PET-OMat-S (machine-learned potential) gives a neutral Se-site vacancy in WMoSe₂Te₂ [P-6m2] (24-atom cell, chemical potentials of the pure elements) (remark: doubtful: it includes the strain energy of another functional's geometry) an E_form of 3.34 eV. PBE predicts that the (11-20) facet of TiSiC₂ [P6₃mc] (film thickness 7.9 Å) (remark: doubtful: it includes the strain energy of another functional's geometry) has a surface energy σ of 1.84 J m⁻². LAK predicts that the (11-20) facet of ScGaN₂ [P3m1] (film thickness 10.1 Å) has an E_vac − E_CBM of 2.27 eV. LDA predicts that WReS₄ [Cm] (remark: doubtful: it includes the strain energy of another functional's geometry) has a formation enthalpy of -0.73 eV per atom. PBE predicts that the (001) surface of NbO2 [C2/m] (18.9 Å film) has a mean density of states in a window of roughly ±0.2 eV centred on E_F of 0.380 states/eV per atom. PET-OMAD-S (machine-learned potential) gives TiCu2 [Cmcm] a V/N of 12.8 Å³ per atom. PBEsol gives the (010) facet of VNbS₄ [Cmmm] (film thickness 4.1 Å) a mean nearest-neighbor separation of 2.325 Å, a film thickness (nucleus to nucleus) of 3.518 Å and a closest atom–atom distance of 2.266 Å. r²SCAN gives a neutral Hg-site vacancy in stannite-type Cu₂HgGeS₄ (+1.5% biaxial (001) strain, 32-atom supercell, elemental reference states) (remark: doubtful: it includes the strain energy of another functional's geometry) an E_form of 0.98 eV.